Calculated properties

Compound; Symmetry; System; Functional; Remark; Result
SrAu2Ga; Pnma; -; DFT (r2SCAN); -; "average QTAIM atomic volume of Sr 18.5 Å3; average QTAIM atomic volume of Au 26.8 Å3; average QTAIM atomic volume of Ga 16.6 Å3"
K2AgVCl6; C2/m; -; r2SCAN+U+rVV10; -; "potassium 3p occupation number per atom 6.0; band center ε_3p − E_VBM of occupied K states -12.55 eV; silver 4d occupation number per atom 9.9; band center ε_4d − E_VBM of occupied Ag states -1.80 eV; vanadium 3d occupation number per atom 3.4; band center ε_3d − E_VBM of occupied V states -2.05 eV"
Tm2Si2O7; P-1; -; hybrid DFT (HSE06); 4f levels left out; calculated Eg 6.5 eV
Ba2Ca3Sb4; P21/c; 121Sb Mössbauer parameters; r2SCAN+rVV10; -; ⟨δ⟩ relative to InSb 0.89 mm/s
Mn2Fe2Ru; C2/m; -; DFT (r2SCAN); -; "manganese 3d occupation number per atom 5.6; occupied Mn 3d band center relative to the Fermi level -2.75 eV; iron 3d occupation number per atom 6.7; occupied Fe 3d band center relative to the Fermi level -2.61 eV; ruthenium 4d occupation number per atom 7.5; occupied Ru 4d band center relative to the Fermi level -2.74 eV"
Cr2MnGeN; I4/mcm; -; DFT (r2SCAN); -; volume 12 Å³/atom
TlAcTa2O7; P4/mmm; -; DFT (r2SCAN); -; "absolute value of the nuclear quadrupole coupling constant of tantalum 178 MHz; highest Ta NQR frequency 38.2 MHz"
GdPdSb; P63mc; -; DFT (r2SCAN); -; "average QTAIM atomic volume of Gd 17.9 Å3; average QTAIM atomic volume of Pd 22.4 Å3; average QTAIM atomic volume of Sb 28.3 Å3"